[harmonic transition-state theory on rev-vdW-DF2] the reaction SiH3N(CH3)2* → SiH2N(CH3)2* + H* on Si-terminated TaSi2(10-12) precovered with 15.7 F per nm², 1.53 nm² cell (remark: this method missed its lab check on clean surfaces' barriers; the layer has a lower arrangement that the search missed; the barrier may be too high, as the path starts above the reactants' lowest state; the surface itself rearranges; counts from the reactant's rearranged layer; the top may be too high, as its layer is in a higher form than the reactant's; the search may have missed a lower arrangement of the layer; may include a further rebuilding of the surface; any barrier to entering the layer is left out; may be too fast, as any rise to the separated fragments isn't counted): log10 of the reaction probability per collision from the gas (300 °C, if the layer doesn't block it) = -6.0
[harmonic transition-state theory on RPBE//rev-vdW-DF2] the reaction MoI4* → MoI3* + I* on Mo(110) precovered with 10.7 Si per nm², 1.12 nm² cell (remark: may be too fast, as any rise to the separated fragments isn't counted): log10 of the reaction probability per collision from the gas (300 °C) = 0.0
[harmonic transition-state theory on optB88-vdW//rev-vdW-DF2] formation of 2 NH2* from N2H4* on Ir(211) with acac preadsorbed at an areal density of 1.6 nm⁻², 1.82 nm² cell, acac: acetylacetonate (remark: the same calculation in rev-vdW-DF2 missed its lab check on clean surfaces' barriers; the layer has a lower arrangement that the search missed; the layer rearranges into a higher form than its reference, and a lower one may exist; the search may have missed a lower arrangement of the layer; any barrier to entering the layer is left out): log10 of the reaction probability per collision from the gas (300 °C, if the layer doesn't block it) = 0.0
[harmonic transition-state theory on RPBE//rev-vdW-DF2] the reaction NH3* → NH2* + H* on Ru(0001) precovered with 1.9 Me-amd per nm², 1.59 nm² cell, Me-amd: N,N'-dimethylacetamidinate (remark: any barrier to entering the layer is left out): log10 of the reaction probability per collision from the gas (300 °C, if the layer doesn't block it) = -10.8
[harmonic transition-state theory on RPBE//rev-vdW-DF2] reaction Cu(P(CH3)3)(acac)* → Cu(acac)* + P(CH3)3* on Al-terminated θ-CuAl2(001) precovered with 15.9 Al per nm², 1.83 nm² cell, acac: acetylacetonate (remark: may be too fast, as any rise to the separated fragments isn't counted): log10 of the reaction probability per collision from the gas (300 °C) = -0.8
[harmonic transition-state theory on optB88-vdW//rev-vdW-DF2] the reaction Al(CH3)2Cl* → Al(CH3)Cl* + CH3* on Al/Sc-terminated Al3Sc(111) precovered with 4.3 N(CH3)2 per nm², 1.16 nm² cell (remark: the same calculation in rev-vdW-DF2 missed its lab check on clean surfaces' barriers; the saddle has no imaginary mode on a rigid slab; the layer rearranges into a higher form than its reference, and a lower one may exist; may be too fast, as any rise to the separated fragments isn't counted): log10 of the reaction probability per collision from the gas (300 °C, if the layer doesn't block it) = -15.6
[harmonic transition-state theory on rev-vdW-DF2] surface reaction Al(CH3)3* → Al(CH3)2* + CH3* on the (111) facet of Rh precovered with 1.9 acac nm⁻², 1.57 nm² cell, acac: acetylacetonate (remark: this method missed its lab check on clean surfaces' barriers; may be too fast, as any rise to the separated fragments isn't counted): log10 of the reaction probability per collision from the gas (300 °C, if the layer doesn't block it) = 0.0
[harmonic transition-state theory on r2SCAN+rVV10//rev-vdW-DF2] reaction Si2H6* → 2 SiH3* on Si-terminated IrSi(011) (axes b < a < c) precovered with 2.5 CH2CHCH2 per nm², in-plane cell area 1.57 nm² (remark: the same calculation in rev-vdW-DF2 missed its lab check on clean surfaces' barriers; the path may rise further; any barrier to entering the layer is left out; only an estimate, as no saddle converged): log10 of the reaction probability per collision from the gas (300 °C, if the layer doesn't block it) = -2.9